First-principles data

Crystal, Space group, System, Functional, Remark, Result
the aqueous cleavage of the Ga-P bond of Ga(OH)2(H2O)-PH2 (a cluster model of GaP) by acid hydrolysis with H3O⁺, -, "2 further explicit waters, etchant at 1 mol/L, hydrolysis", r2SCAN-D4/SMD//B3LYP-D4, "this method missed its lab check; the metal has fewer neighbors than in many solids, so may react far more easily than its film; the metal may hold too few waters; ωB97M-V's barriers on metals are below measured ones", "Gibbs energy barrier at 25 °C (largest rise from the reactants or any minimum reached first) 54.8 kJ/mol; log10 of the Eyring rate per bond in s⁻¹ (25 °C, 1 mol/L of etchant) 3.2"
Al_Cu at the (112)[11̄0] symmetric tilt grain boundary in θ-CuAl₂, -, one antisite atom per 0.83 nm², r²SCAN, not checked against measurements, segregation energy from a substitutional site in bulk CuAl2 (negative if bound) (most stable site) -0.21 eV
Pca21-phase ZrO₂ doped with 6.25% La and 3.12% Ce (cation-site basis) and containing 1.56% compensating O vacancies (O-site basis), -, "stress-free, one quasi-random Zr29La2CeO63 cell, uniform polarization reversal through the tetragonal structure", PBEsol, the same calculation in r2SCAN+rVV10 missed its lab check; real films switch at far lower fields, intrinsic coercive field from the path's steepest slope (forward) 6.9 MV/cm; intrinsic coercive field from the path's steepest slope (backward) 4.8 MV/cm
the aqueous equilibrium [Pd(NH3)(H2O)3]²⁺ ⇌ [Pd(NH3)(OH)(H2O)2]⁺ + H⁺, -, -, r2SCAN-D4/SMD//B3LYP-D4 with 12 explicit outer waters, the same calculation in ωB97M-V/SMD missed its lab check; the method's mean absolute error on like measurements is 2.6 log units, pKa at 25 °C 0.1
Al(N(CH3)2)2(CH3) adsorbed on Al-terminated Al3Ti(110), -, -, RPBE//rev-vdW-DF2, the same calculation in rev-vdW-DF2 missed its lab check, "adsorption energy (negative if bound) -1.10 eV; formation energy (against Al(s), CH4(g), NH3(g) and H2(g)) 3.82 eV"
"amorphous Si₃N₄, surface groups: 4.3 NH₂/nm² + 4.3 NH/nm²", -, "reaction NH2* + PhSH → SPh* + NH3 (PhSH = benzenethiol), 1.16 nm² cell", ωB97M-V//r2SCAN+rVV10, r2SCAN+rVV10 missed its lab check on barriers; a lower path may exist; its edge-sharing tetrahedra may be unusually reactive; one patch of a glass that a learned potential made; the slab has a lower form, activation barrier (from the adsorbed state) 0.99 eV; transition-state energy (relative to the separated reactants) 0.14 eV
cubic Y₂O₃, Ia3̄, "Mg dopant on an Y site, on the 24d site with 6 O neighbours at a mean 2.28 Å", DD-RSH-CAM, -, "distance from the Mg atom to its nearest neighbour, O (charge +3) 2.01 Å; displacement of the Mg atom from the lattice site (charge +3) 0.48 Å; distance from the Mg atom to its nearest neighbour, O (charge +2) 2.01 Å; displacement of the Mg atom from the lattice site (charge +2) 0.53 Å; distance from the Mg atom to its nearest neighbour, O (charge +1) 2.11 Å; displacement of the Mg atom from the lattice site (charge +1) 0.25 Å"
gaseous MoF5(OH), -, name: pentafluoro(hydroxo)molybdenum, r2SCAN-D4//ωB97X-D3(BJ), not checked against measurements, vertical ionization energy 13.11 eV; adiabatic ionization energy 11.65 eV; vertical electron affinity 2.48 eV; adiabatic electron affinity 3.28 eV; anion vertical detachment energy 3.64 eV
substitutional As on the Se site in freestanding 2H-MoSe₂ monolayer, -, -, rev-vdW-DF2, -, most stable charge with Fermi level in mid gap -1 e
single Mo adatom on the Co(0001) surface whose outermost layer is one-quarter In, -, -, r2SCAN+rVV10, "this method missed its lab check on metal adatoms; the adatom is metastable, as it's lower once it enters or rearranges the surface; the added element's arrangement is assumed", adsorption energy from the free atom (negative if bound) -3.441 eV
"Pca2₁ Hf₀.₅Zr₀.₅O₂ with 6.25% Ga on cation sites, compensated by vacancies on 1.56% of O sites", -, "(111) film at -1% biaxial strain, one quasi-random Hf15Zr15Ga2O63 cell, single domain, axis 1 the long one and 3 along the polarization as counted from fluorite", r²SCAN, not checked against measurements, piezoelectric constant e33 -1.56 C/m²; piezoelectric constant e31 -1.64 C/m²; piezoelectric constant e32 -1.96 C/m²; piezoelectric constant e15 -0.27 C/m²; piezoelectric constant e24 0.92 C/m²
reaction Mo((CH3)3CN)2(N(CH3)2)(NH2)* → Mo((CH3)3CN)2(N(CH3)2)* + NH2* on Mo/N-terminated β-Mo2N(001), -, -, harmonic transition-state theory on rev-vdW-DF2, this method missed its lab check on barriers; the program warned about an electronic state, "log10 of the forward rate constant in s⁻¹ (200 °C) 2.7; log10 of the forward rate constant in s⁻¹ (300 °C) 4.6; log10 of the forward rate constant in s⁻¹ (400 °C) 5.9; log10 of the backward rate constant in s⁻¹ (300 °C, per site at unit coverages) 9.0"
"InGaZnO₄ (amorphous, quench rate = 3 K/ps)", -, "12 O atoms (those within 4 Å of the defect) at an O vacancy (charge 0; the missing O was bonded to 2 In, 1 Ga and 1 Zn; nearest metals Zn at 1.5 Å, In at 1.9 Å, Ga at 2.1 Å, In at 3.0 Å and Ga at 3.6 Å)", r²SCAN, not checked against measurements; a learned potential made the glass; includes a lasting rearrangement of the glass, mean initial-state O 1s binding-energy shift (relative to the same atoms without the defect) 0.03 eV
alpha-quartz SiO₂, -, F in an interstitial position, G0W0@r2SCAN + r2SCAN relaxation energies, a lower state may be missing; the host's gap may be too narrow; the carriers probably lie mostly on the host's atoms; not converged with the cell's size; not checked against measurements, transition level above valence band (0/-1) 2.50 eV
the aqueous cleavage of the Si-H bond of Si(GeH3)(SiH3)(OH)-H (a cluster model of SiGe) by OH⁻, -, "3 further explicit waters, etchant at 1 mol/L, associative path", r2SCAN-D4/SMD//B3LYP-D4, this method missed its lab check, "Gibbs energy barrier at 25 °C (largest rise from the reactants or any minimum reached first) 50.3 kJ/mol; log10 of the Eyring rate per bond in s⁻¹ (25 °C, 1 mol/L of etchant) 4.0"
Zr in place of one Al atom 2.8 Å below the Al-terminated RuAl(100) surface, -, -, r2SCAN+rVV10 on rescaled rev-vdW-DF2 geometries, the same calculation in rev-vdW-DF2 missed its lab check on pure metals, "substitution energy (Zr taken from solid Zr, Al returned to solid Al) 0.11 eV; segregation energy (from the like site 5.8 Å deep, negative if this site is favored) 0.18 eV"
polar orthorhombic (Pca21) Hf0.5Zr0.5O2 with Bi on 18.8% of the cation sites and compensating vacancies on 4.69% of the O sites, -, "stress-free, one quasi-random Hf13Zr13Bi6O61 cell", HSE06, not checked against measurements, lattice constant a 5.312 Å; lattice constant b 5.136 Å; lattice constant c 5.163 Å
"GaMe3 adsorbed on W(110), with half a layer of O in threefold hollows (2×1)", -, "coverage 0.88 per nm², intact", r2SCAN+rVV10, "not checked against measurements; at best metastable, as a reacted form is lower in r2SCAN+rVV10", adsorption energy (negative if bound) -0.83 eV
I⁺ elimination from InClI⁺ in vacuum to yield InCl, -, -, ωB97M-V//ωB97X-D3(BJ), not checked against measurements, dissociation energy at 0 K 3.39 eV
"initially bare TiN(100), after adsorbing 8.4 Br per nm²", -, 0.71 nm² cell, rev-vdW-DF2//r2SCAN+rVV10, -, work function 5.77 eV; change in work function from the unmodified surface 2.58 eV
the gas-phase dissociative electron attachment e⁻ + GeCl3(dmae) → GeCl3 + dmae⁻, -, dmae: 2-dimethylaminoethoxo, ωB97M-V//ωB97X-D3(BJ), not checked against measurements, thermochemical threshold energy at 0 K 2.03 eV
the reaction CCHCHCHCC* + O* → CCCHCHCC* + OH* on Mo(321), -, -, rev-vdW-DF2, this method missed its lab check, activation barrier from the separately adsorbed reactants 1.63 eV
gaseous MnOCl⁻, -, anion of: chlorooxomanganese, ωB97M-V//ωB97X-D3(BJ), -, ground-state spin multiplicity 6
gaseous CH3OO, -, name: methylperoxyl radical, binary-encounter-Bethe (BEB) theory on Hartree-Fock orbitals with an ωB97M-V threshold, not checked against measurements, "electron-impact ionization rate coefficient (Maxwellian electrons, kT = 2 eV) 4.2e-17 m³/s; electron-impact ionization rate coefficient (Maxwellian electrons, kT = 3 eV) 4.5e-16 m³/s; electron-impact ionization rate coefficient (Maxwellian electrons, kT = 5 eV) 3.9e-15 m³/s; electron-impact ionization rate coefficient (Maxwellian electrons, kT = 10 eV) 2.7e-14 m³/s"